Calculations on orthorhombic Cu2 S2 Se1 Sn1 in Cmc21, No. 36 with PET-OMat-S (machine-learned potential) yield a min. optical phonon freq. at Γ (imag. as negative) of 45.85 cm⁻¹.
With DFT (r2SCAN), we obtain for the (100) surface of BaAl2Sn2 in P4/nmm (5.1 Å film) a surface energy γ of 0.53 J/m^2.
Calculations on a neutral vacancy on the Cd sublattice (site 4 of 6) in trigonal Cd6 S1 Se7 Zn2 in P3m1, No. 156 (48-atom simulation cell) with hybrid DFT (HSE06) (remark: doubtful) yield a total spin magnetic moment of the cell of 0.077 μ_B.
Calculations on Co4Ni4CuRu5 in Pm with hybrid DFT (HSE06) yield a net magnetization of 1.19 μ_B/atom.
With vdW-DF-cx, we obtain for monoclinic O6 Pb2 Ru1 Sr1 in P21/c, No. 14 a net magnetization of 0.16 μ_B/atom.
Calculations on rhombohedral As2 Ca1 In2 O7 in R32, No. 155 with DFT (r2SCAN) yield a formation energy from the elements of -1.75 eV atom⁻¹.
With PBEsol+DMFT, we obtain for orthorhombic Co2 Pt7 in Fmmm, No. 69 a largest long-lived d-shell local moment in the paramagnetic state of 1.667 μ_B and a largest instantaneous d-shell magnetic moment of 1.957 μ_B.
Calculations on Zn-site Al (site 2 of 2) in orthorhombic Cu3 Pt1 Zn4 in Pmma, No. 51 (sublattice concentration 1/16) with AM05 yield a N(E) within ~0.4 eV of E_F of 0.290 states/eV per atom.